DFT results

Formula; Space group; System; experiment; Method; Remark; Result
CsCl-type ZnLa (110) surface; Pm-3m; 5.3-Å-thick slab; -; DFT-r2SCAN; -; density of states within about 0.2 eV of the Fermi energy 1.306 states/eV per atom
MgGe2Br6; P-3m1; gallium atom occupying a germanium lattice site (Ga_Ge), 1/8 substitution; -; MACE-MPA-0 (machine-learned potential); doubtful: it includes the strain energy of another functional's geometry; substitution energy E_sub -0.09 eV
NbCrN2; P3m1; -; -; DFT-PBEsol; -; magnetic moment 0.31 μ_B/atom
ZnMgSe2 (11-20) surface; P3m1; 4.1-Å-thick slab; -; DFT-PBE; -; calculated bandgap energy 2.75 eV
Nb4S3Se4Te; Cm; -; -; r2SCAN+D3(BJ); -; Nb–neighbour distance averaged over the 6 closest atoms 2.576 Å
Sb2O2BrI; P4mm; atomically thin sheet, 1-layer-thick film; -; DFT-HSE06; doubtful; E_vac − E_VBM 6.88 eV
ZnMgO2 (11-20) surface; R-3m; 4.5-Å-thick slab; -; DFT-PBE; -; electron affinity (EA) 3.69 eV
In4CuAg; I422; cadmium atom occupying a silver lattice site (Cd_Ag), 1/4 substitution; -; PET-OMAD-S (machine-learned potential); -; substitution energy E_sub 0.36 eV
GeSb2Se2Te2; -; neutral selenium vacancy defect (Vac_Se) (next to 3 Sb) in a sheet, 28-atom supercell, referenced to the pure elements; -; SevenNet-0 (machine-learned potential); doubtful: it includes the strain energy of another functional's geometry; E_form 1.33 eV
fcc cobalt metal; -; -; saturation moment per atom = 1.7 μB (fcc, bulk phase value); DFT-PBE; -; magnetic moment 1.62 μ_B/atom
PbZn3Si2Cl18; -; atomically thin sheet; -; DFT-r2SCAN; -; average electron effective mass 2.29 m_0
AlScN2 (11-20) surface; P3m1; 5.0-Å-thick slab; -; DFT-PBE; -; "mean distance to the closest neighbouring atom 1.901 Å; height difference between the highest and lowest nuclei in the film 3.479 Å; min. internuclear distance 1.822 Å"
Ca3GeS; Imma; -; -; MACE-MPA-0 (machine-learned potential); -; "polycrystalline shear modulus in the Voigt-Reuss-Hill approximation 13.05 GPa; Young's modulus E in the Hill approximation 34.47 GPa; Poisson's ratio (Voigt–Reuss–Hill average) 0.321; longitudinal acoustic velocity (polycrystalline average) 4.362 km s⁻¹; speed of sound (shear waves, polycrystal) 2.242 km s⁻¹; Debye temperature (elastic) 244.0 K"
GeSiC (11-20) surface; P3m1; 9.9-Å-thick slab; -; DFT-PBEsol; -; density of states within about 0.2 eV of the Fermi energy 0.256 states/eV per atom
YAuPb; -; (110) film, about 10 Å thick, with Hg for the outermost Au; -; optB86b-vdW; -; density of states within about 0.2 eV of the Fermi energy 0.668 states/eV per atom
GaIn2Sb3; P3m1; neutral indium vacancy defect (Vac_In) (site 1 of 2), 24-atom supercell, referenced to the pure elements; -; vdW-DF-C09; doubtful: it includes the strain energy of another functional's geometry; E_form 1.97 eV
InSc2Y2N5 (100) surface; C2/m; 14.3-Å-thick slab; -; PET-MAD-S 1.6+D3(BJ) (machine-learned potential); -; γ_surf 3.52 J m⁻²
B2NP; P3m1; -; -; DFT-PBEsol; -; "a-axis lattice constant 2.876 Å; c 4.854 Å; crystal density 3.180 g/cm³; mean distance to the closest neighbouring atom 1.689 Å; min. internuclear distance 1.590 Å"
CsCl-type CsBr; Pm-3m; -; -; DFT-PBE; -; maximum zone-centre vibrational frequency of the computational cell 69.66 cm-1
HfVO4; Cmmm; -; -; PET-OMat-S (machine-learned potential); -; V/N 11.5 A^3/atom
indium monobismuthide (100) surface; P4/nmm; 9.9-Å-thick slab; -; DFT-PBE; -; "mean distance to the closest neighbouring atom 3.140 Å; height difference between the highest and lowest nuclei in the film 7.316 Å; min. internuclear distance 3.123 Å"
Ru6NbTa; P4/mmm; neutral ruthenium vacancy defect (Vac_Ru) (next to 4 Nb and 8 Ru), 32-atom supercell, referenced to the pure elements; -; rev-vdW-DF2; doubtful: it includes the strain energy of another functional's geometry; E_form 2.36 eV
ScBiSb2Se3Te3; -; Pb substituting for Sb (next to 2 Se and 4 Te) in a sheet, 1 in 4; -; SevenNet-0 (machine-learned potential); -; substitution energy E_sub -0.44 eV
MnB; -; (001) film, about 8 Å thick, with Co for the outermost Mn; -; DFT (LDA); -; magnetic moment 0.63 μ_B/atom